DFT results

Q: What does r2SCAN meta-GGA give for Ag1 Mg5 Sc6 [Cmmm, No. 65]?
A: The enthalpy of formation is -0.1 eV per atom.

Task: estimate the r2SCAN+rVV10 result for La1 Se3 Y2 [P-3m1, No. 164].
Answer: ρλ figure of merit along the worst transport axis 15.0 ×10⁻¹⁶ Ω m²

Task: estimate the r2SCAN meta-GGA result for Cd1 Cs1 Rb1 Sn1 [P21/m, No. 11].
Answer: calculated band-gap energy 0.4 eV

Q: What does r2SCAN+rVV10 give for Bi2 Co1 Y6 [Imm2, No. 44]?
A: The enthalpy of formation is -0.6 eV per atom.